| formula | space group | case | theory | remark | magnetic moment of Ca (in the lowest state) [μB] | relaxation volume (in the lowest state) [Å³] | shortest Ca-Al distance (in the lowest state) [Å] | shortest Ca-Ni distance (in the lowest state) [Å] |
|---|---|---|---|---|---|---|---|---|
| Ni2Al3 | P-3m1 | Ca migration by the vacancy mechanism, on Ni's site, paired with a vacancy of Ni | r2SCAN | in the lowest pair an atom of Al has filled the Ni vacancy and left its own site empty | 0 | 14.9 | 2.87 | 3.02 |